Calculated properties

r2SCAN+rVV10 run on rhombohedral YInSe3 in R3m finished: E_form = -1.4 eV/atom
r2SCAN run on NbFe4Ag in F-43m finished: E_form = 0.1 eV/atom
r2SCAN run on monoclinic TiTaRh in C2/m finished: E_form = -0.5 eV/atom
r2SCAN run on tetragonal WNi4Pt4 in I4/mmm finished: E_form = -0.1 eV/atom
r2SCAN run on rhombohedral K3Tl3PtO8 in R-3m finished: E_form = -1.1 eV/atom
r2SCAN+rVV10 run on Li2(OH)Cl in P4mm finished: E_form = -1.8 eV/atom
r2SCAN+rVV10 run on La6AsP3Se2 in C2/m finished: E_form = -2.0 eV/atom
r2SCAN+rVV10 run on rhombohedral K2TlSbCl6 in R3 finished: E_form = -1.6 eV/atom
r2SCAN run on orthorhombic Cr5MnRh6 in Cmmm finished: E_form = -0.2 eV/atom
r2SCAN run on cubic ScHfPtCu in F-43m finished: E_form = -0.7 eV/atom
r2SCAN run on hexagonal BaMg3Zn in P6_3/mmc finished: E_form = 0.0 eV/atom
r2SCAN run on monoclinic Ca2LaPd2 in P2_1/m finished: E_form = -0.6 eV/atom